At the HSE06+D3(BJ) level, the Mo_Al defect near the amorphous Al₂O₃/1L MoS₂ interface (distance to interface 1 = 2.3 Å, in a-Al₂O₃, O coordination number 4) (remark: one site in one model; shallow levels aren't counted; includes a wider rearrangement of the stack) shows a q_stable at E_F = E_V(monolayer MoS₂) of 3 e and a thermodynamically stable charge state q at E_F = E_c of monolayer MoS₂ of 1 e.
According to r2SCAN+rVV10, a near-interface V_O–F defect in an a-SiO₂/ML MoS₂ stack (1.8 Å from interface 1 on the amorphous SiO₂ side) (remark: one site in one model; shallow levels aren't counted; includes a wider rearrangement of the stack) has a q_stable at E_F = E_V(monolayer MoS₂) of 1 e and a thermodynamically stable charge state q at E_F = E_c of monolayer MoS₂ of 0.00 e.